{"formula": "monoclinic indium gallium arsenide (InGa2As3)", "sg": "Cc", "case": "T = 300 K", "xc": "r2SCAN+rVV10", "frequency below which heat is carried in 100 nm grains (50%) [cm-1]": 65, "frequency below which heat is carried in 100 nm grains (90%) [cm-1]": 145}